formula	symmetry	case	functional	remark	result
Mo	Im-3m	jump of one solute Si atom into a neighboring Mo vacancy, 2.73 Å jump with fractional vector 0.5, 0.5, 0.5	RPBE + a wind-force scattering model	the same calculation in r2SCAN missed its lab check; its sign is often wrong in transition metals	wind effective charge–resistivity product K for current along the hop direction (negative if the atom is pushed with the electrons) 72 μΩ-cm
Ni5Al3	Cmmm	jump of one matrix aluminum atom into an adjacent vacant aluminum site, 2b-to-4j atomic jump on the aluminum sublattice, length 2.78 Å, vector (0, -0.28, 0.5) in units of the cell vectors, axes chosen so that a < b	PBEsol + a wind-force scattering model	the same calculation in r2SCAN missed its lab check; the calculated sign isn't robust; its sign is often wrong in transition metals	wind effective charge–resistivity product K for current along the hop direction (negative if the atom is pushed with the electrons) 25 μΩ-cm
Ag	Fm-3m	jump of one solute Sn atom into a neighboring Ag vacancy, 2.9 Å jump with fractional vector 0, 0.5, 0.5	r²SCAN + a wind-force scattering model	this method missed its lab check	wind effective charge–resistivity product K for current along the hop direction (negative if the atom is pushed with the electrons) -429 μΩ-cm
ScSi	Cmcm	jump of one host Si atom into a neighboring Si vacancy, 3.67 Å jump with fractional vector 0, 0, -1	r²SCAN + a wind-force scattering model	this method missed its lab check; not relaxed in its magnetic state; its sign is often wrong in transition metals	wind effective charge–resistivity product K for current along the hop direction (negative if the atom is pushed with the electrons) -243 μΩ-cm
Ru	P63/mmc	exchange of a solute Ta atom with a neighboring Ru vacancy, jump vector (1, 1, 0) in fractional coordinates, jump length 2.7 Å	RPBE + a wind-force scattering model	the same calculation in r2SCAN missed its lab check; its sign is often wrong in transition metals	wind effective charge–resistivity product K for current along the hop direction (negative if the atom is pushed with the electrons) 104 μΩ-cm
LuSi	Cmcm	jump of one matrix lutetium atom into an adjacent vacant lutetium site, jump vector (0, -0.28, -0.5) in fractional coordinates, jump length 3.43 Å	PBEsol + a wind-force scattering model	the same calculation in r2SCAN missed its lab check; its sign is often wrong in transition metals	wind effective charge–resistivity product K for current along the hop direction (negative if the atom is pushed with the electrons) -127 μΩ-cm
Rh	Fm-3m	exchange of a solute Sb atom with a neighboring Rh vacancy, jump vector (0, 0.5, 0.5) in fractional coordinates, jump length 2.69 Å	r²SCAN + a wind-force scattering model	this method missed its lab check; its sign is often wrong in transition metals	wind effective charge–resistivity product K for current along the hop direction (negative if the atom is pushed with the electrons) 84 μΩ-cm
HfSi2	Cmcm	jump of one host Hf atom into a neighboring Hf vacancy, 3.66 Å jump with fractional vector -1, 0, 0	RPBE + a wind-force scattering model	the same calculation in r2SCAN missed its lab check; another atom leaves its site on the way; its sign is often wrong in transition metals	wind effective charge–resistivity product K for current along the hop direction (negative if the atom is pushed with the electrons) -208 μΩ-cm
Al8Mo3	C2/m	jump of one matrix molybdenum atom into an adjacent vacant molybdenum site, Mo(2a) → Mo(2a) jump, distance 3.63 Å, fractional displacement (0, -1, 0), cell angle β = 101°	RPBE + a wind-force scattering model	the same calculation in r2SCAN missed its lab check; may be far off, as the crystal has few carriers; rough, as the atom's moment jumps along the path; rough, as its electronic state may switch along the path; not relaxed in its magnetic state; another atom leaves its site on the way; its sign is often wrong in transition metals	wind effective charge–resistivity product K for current along the hop direction (negative if the atom is pushed with the electrons) 2545 μΩ-cm
Ir	Fm-3m	jump of one solute Ga atom into a neighboring Ir vacancy, 2.72 Å jump with fractional vector 0, 0.5, 0.5	LAK + a wind-force scattering model	the same calculation in r2SCAN missed its lab check; its sign is often wrong in transition metals	wind effective charge–resistivity product K for current along the hop direction (negative if the atom is pushed with the electrons) 41 μΩ-cm
Os2Al3	I4/mmm	jump of one matrix osmium atom into an adjacent vacant osmium site, jump vector (0, 0, 0.21) in fractional coordinates, jump length 3.03 Å	PBEsol + a wind-force scattering model	the same calculation in r2SCAN missed its lab check; its sign is often wrong in transition metals	wind effective charge–resistivity product K for current along the hop direction (negative if the atom is pushed with the electrons) -224 μΩ-cm
Au	Fm-3m	exchange of a solute Zn atom with a neighboring Au vacancy, jump vector (0, 0.5, 0.5) in fractional coordinates, jump length 2.92 Å	LAK + a wind-force scattering model	the same calculation in r2SCAN missed its lab check	wind effective charge–resistivity product K for current along the hop direction (negative if the atom is pushed with the electrons) -118 μΩ-cm
W5Si3	I4/mcm	jump of one matrix silicon atom into an adjacent vacant silicon site, intra-sublattice jump on Si 4a, d = 2.47 Å, fractional Δr = (0, 0, -0.5)	RPBE + a wind-force scattering model	the same calculation in r2SCAN missed its lab check; its sign is often wrong in transition metals	wind effective charge–resistivity product K for current along the hop direction (negative if the atom is pushed with the electrons) 24 μΩ-cm
Al	Fm-3m	exchange of a solute Zr atom with a neighboring Al vacancy, jump vector (0, 0.5, 0.5) in fractional coordinates, jump length 2.83 Å	LAK + a wind-force scattering model	the same calculation in r2SCAN missed its lab check	wind effective charge–resistivity product K for current along the hop direction (negative if the atom is pushed with the electrons) -703 μΩ-cm
Pd2Si	P-62m	jump of one host Pd atom into a neighboring Pd vacancy, 2.97 Å jump with fractional vector 0.26, -0.26, 0, from the 3f Pd site to an equivalent one	LAK + a wind-force scattering model	the same calculation in r2SCAN missed its lab check; the crystal distorts easily, so it may depend on the cell; may depend on the cell's size; its sign is often wrong in transition metals	wind effective charge–resistivity product K for current along the hop direction (negative if the atom is pushed with the electrons) -140 μΩ-cm
HfAl	Cmcm	jump of one matrix aluminum atom into an adjacent vacant aluminum site, jump vector (0, 0.14, 0.5) in fractional coordinates, jump length 2.62 Å	RPBE + a wind-force scattering model	the same calculation in r2SCAN missed its lab check; its sign is often wrong in transition metals	wind effective charge–resistivity product K for current along the hop direction (negative if the atom is pushed with the electrons) -83 μΩ-cm
IrSi	Pnma	jump of one matrix silicon atom into an adjacent vacant silicon site, jump vector (-0.5, 0, 0.37) in fractional coordinates, jump length 3.62 Å	RPBE + a wind-force scattering model	the same calculation in r2SCAN missed its lab check; the crystal distorts easily, so it may depend on the cell; may depend on the cell's size; its sign is often wrong in transition metals	wind effective charge–resistivity product K for current along the hop direction (negative if the atom is pushed with the electrons) 155 μΩ-cm
NiSi	Pnma	jump of one host Ni atom into a neighboring Ni vacancy, 2.64 Å jump with fractional vector -0.5, 0, 0.12	r²SCAN + a wind-force scattering model	this method missed its lab check; its sign is often wrong in transition metals	wind effective charge–resistivity product K for current along the hop direction (negative if the atom is pushed with the electrons) -191 μΩ-cm; electron-wind coefficient K = Z*_wind ρ for current along a (negative for a push along the electron flow) -157 μΩ-cm
Ta2Si	I4/mcm	jump of one matrix tantalum atom into an adjacent vacant tantalum site, jump vector (-0.17, 0.17, 0.5) in fractional coordinates, jump length 2.94 Å	r²SCAN + a wind-force scattering model	this method missed its lab check; the calculated sign isn't robust; its sign is often wrong in transition metals	wind effective charge–resistivity product K for current along the hop direction (negative if the atom is pushed with the electrons) 18 μΩ-cm; wind effective valence multiplied by resistivity, K, for current flow parallel to c (negative sign for a wind force along the electron flow) -5 μΩ-cm; electron-wind coefficient K, wind effective charge times resistivity, for current perpendicular to c (negative for a force along the electron flow) 84 μΩ-cm
W	Im-3m	exchange of a solute Ag atom with a neighboring W vacancy, jump vector (0.5, 0.5, 0.5) in fractional coordinates, jump length 2.74 Å	r²SCAN + a wind-force scattering model	this method missed its lab check; its sign is often wrong in transition metals	wind effective charge–resistivity product K for current along the hop direction (negative if the atom is pushed with the electrons) -97 μΩ-cm
RhSi	Pnma	jump of one host Rh atom into a neighboring Rh vacancy, 2.84 Å jump with fractional vector -0.5, 0, -0.1	LAK + a wind-force scattering model	the same calculation in r2SCAN missed its lab check; may be far off, as the crystal has few carriers; the calculated sign isn't robust; its sign is often wrong in transition metals	wind effective charge–resistivity product K for current along the hop direction (negative if the atom is pushed with the electrons) 5 μΩ-cm
Al5W	P6322	jump of one matrix aluminum atom into an adjacent vacant aluminum site, 2.74 Å hop from the 2d to the 6g Al sublattice, along (0, -0.33, 0.25) in crystal coordinates	RPBE + a wind-force scattering model	the same calculation in r2SCAN missed its lab check; the calculated sign isn't robust; its sign is often wrong in transition metals	wind effective charge–resistivity product K for current along the hop direction (negative if the atom is pushed with the electrons) -2 μΩ-cm
TiSi2	Fddd	jump of one matrix silicon atom into an adjacent vacant silicon site, start-to-end distance 2.79 Å, jump vector (0.5, -0.18, 0) in units of the lattice vectors, with the short axis as a, the intermediate as b and the long axis as c	r²SCAN + a wind-force scattering model	this method missed its lab check; its sign is often wrong in transition metals	wind effective charge–resistivity product K for current along the hop direction (negative if the atom is pushed with the electrons) -274 μΩ-cm; electron-wind coefficient K = Z*_wind ρ for current along a (negative for a push along the electron flow) -274 μΩ-cm; effective wind charge number times resistivity, K, current along the b axis (negative if the atom is pushed with the electrons) -274 μΩ-cm
Ti5Si3	P63/mcm	jump of one matrix titanium atom into an adjacent vacant titanium site, Ti(6g) → equivalent site, jump length 3.16 Å, fractional displacement (0, 0.25, 0.5)	RPBE + a wind-force scattering model	the same calculation in r2SCAN missed its lab check; may be far off, as the crystal has few carriers; rough, as the atom's moment jumps along the path; not relaxed in its magnetic state; its sign is often wrong in transition metals	wind effective charge–resistivity product K for current along the hop direction (negative if the atom is pushed with the electrons) 185 μΩ-cm
Ni2Si	Pnma	jump of one matrix nickel atom into an adjacent vacant nickel site, 2.61 Å hop, Δr = (0.37, 0, 0.27) in fractional coordinates, Ni 4c site (NN Si, 2.32 Å) → Ni 4c site (NN Si, 2.29 Å)	PBEsol + a wind-force scattering model	the same calculation in r2SCAN missed its lab check; its sign is often wrong in transition metals	wind effective charge–resistivity product K for current along the hop direction (negative if the atom is pushed with the electrons) -79 μΩ-cm
ZrSi2	Cmcm	jump of one host Si atom into a neighboring Si vacancy, 2.39 Å jump with fractional vector 0, -0.1, -0.5, from the 4c Si site whose nearest neighbor is Si at 2.39 Å to an equivalent one	RPBE + a wind-force scattering model	the same calculation in r2SCAN missed its lab check; the calculated sign isn't robust; its sign is often wrong in transition metals	wind effective charge–resistivity product K for current along the hop direction (negative if the atom is pushed with the electrons) -21 μΩ-cm
CuAl	C2/m	jump of one matrix copper atom into an adjacent vacant copper site, 2.54 Å hop from Wyckoff site 2a to the Wyckoff 4i site of Cu with shortest bond 2.49 Å (to Al), jump vector (0.11, 0, -0.23) in fractional coordinates, cell angle β = 125°	r²SCAN + a wind-force scattering model	this method missed its lab check	wind effective charge–resistivity product K for current along the hop direction (negative if the atom is pushed with the electrons) -112 μΩ-cm
Rh2Si	Pnma	jump of one matrix rhodium atom into an adjacent vacant rhodium site, 2.81 Å hop, Δr = (0.32, -0.5, 0.14) in fractional coordinates, from the Rh 4c site (NN Si, 2.39 Å) to a symmetry-equivalent site	PBEsol + a wind-force scattering model	the same calculation in r2SCAN missed its lab check; its sign is often wrong in transition metals	wind effective charge–resistivity product K for current along the hop direction (negative if the atom is pushed with the electrons) -176 μΩ-cm
Zr4Al3	P6/mmm	jump of one matrix zirconium atom into an adjacent vacant zirconium site, 2.58 Å hop from the Zr 2e site to a symmetry-equivalent site, Δr = (0, 0, 0.48) in fractional coordinates	r²SCAN + a wind-force scattering model	this method missed its lab check; the scattering model may not suit this case; rough, as the atom's moment jumps along the path; rough, as its electronic state may switch along the path; not relaxed in its magnetic state; its sign is often wrong in transition metals	wind effective charge–resistivity product K for current along the hop direction (negative if the atom is pushed with the electrons) 251 μΩ-cm
CaSi2	R-3m	jump of one matrix silicon atom into an adjacent vacant silicon site, 2.43 Å hop between symmetry-equivalent Si sites (Wyckoff 6c, shortest bond Si–Si 2.43 Å), jump vector (-0.33, 0.33, -0.03) in fractional coordinates	PBEsol + a wind-force scattering model	the same calculation in r2SCAN missed its lab check; the scattering model may not suit this case; may be far off, as the crystal has few carriers	wind effective charge–resistivity product K for current along the hop direction (negative if the atom is pushed with the electrons) -251 μΩ-cm
Re2Al	I4/mmm	jump of one host Al atom into a neighboring Al vacancy, 2.98 Å jump with fractional vector -1, 0, 0	RPBE + a wind-force scattering model	the same calculation in r2SCAN missed its lab check; the calculated sign isn't robust; its sign is often wrong in transition metals	wind effective charge–resistivity product K for current along the hop direction (negative if the atom is pushed with the electrons) 18 μΩ-cm
Ru2Si	Pnma	jump of one matrix silicon atom into an adjacent vacant silicon site, jump vector (0.4, -0.5, 0.2) in fractional coordinates, jump length 3.25 Å	RPBE + a wind-force scattering model	the same calculation in r2SCAN missed its lab check; its sign is often wrong in transition metals	wind effective charge–resistivity product K for current along the hop direction (negative if the atom is pushed with the electrons) 153 μΩ-cm